Simulation summary

Within r²SCAN+rVV10, Ba2IrO5 (space group Pnma) is found to have a formation enthalpy of -2.13 eV/atom.
Ti3Tc2Zn (space group P-3m1) was studied in r²SCAN+rVV10, where its formation enthalpy equals -0.49 eV/atom.
In3Zr2 (space group P4/m, no. 83) was studied in r2SCAN, where its formation enthalpy equals -0.42 eV/atom.
spinel manganese chromite was studied in r²SCAN+U+rVV10, where its formation enthalpy equals -2.34 eV/atom.
PbLa2HO (space group I-4m2, no. 119) was studied in r²SCAN+rVV10, where its formation enthalpy equals -1.83 eV/atom.
Within r2SCAN, TaSnO3 (space group C2, no. 5) is found to have a formation enthalpy of -2.36 eV/atom.
Within r2SCAN, CdZr4C3 (space group P6_3/mmc, no. 194) is found to have a formation enthalpy of -0.84 eV/atom.
Within r2SCAN, Hf3Mn8Al (space group P3m1) is found to have a formation enthalpy of -0.17 eV/atom.
Within r²SCAN+rVV10, GaSiSe (space group R-3m, no. 166) is found to have a formation enthalpy of -0.45 eV/atom.
Hf16F (space group P-3m1, no. 164) (spin polarisation off) was studied in r2SCAN, where its formation enthalpy equals -0.23 eV/atom.
Within r2SCAN, CrCoAs (space group P-62m) is found to have a formation enthalpy of -0.22 eV/atom.
ZnCuLa (space group P-62m, no. 189) was studied in r2SCAN, where its formation enthalpy equals -0.26 eV/atom.